DFT results

With r2SCAN, we obtain for Ca2WTiO6 (C2/m) an average Ca-site bond length (12 nearest neighbors) of 2.751 angstrom. With r2SCAN, we obtain for Ca2UP2O10 (C2/m, No. 12) an average Ca-site bond length (12 nearest neighbors) of 2.777 angstrom.